Simulation summary

monoclinic SnSi<sub>3</sub>C (space group Cm, monoclinic); HSEsol; DOS within ~0.4 eV of E<sub>F</sub> 0.125 states/eV per atom
anti-K2NiF4-type K<sub>4</sub>OBr<sub>2</sub>, (100) facet, 7.7 Å film; HSEsol+SOC; calculated energy band gap 2.0 eV
tetragonal HfCoFeSi<sub>2</sub> (space group I-4m2, tetragonal), substitutional Au impurity at the Co site, 1 in 5; optPBE-vdW; DOS within ~0.4 eV of E<sub>F</sub> 0.519 states/eV per atom
Cr2Co3Ni3 (space group Pmmm), Fe substituting for Ni (next to 6 Co, 4 Cr and 2 Ni), 1 in 12; MACE-MPA-0 (machine-learned potential); substitutional energy 0.1 eV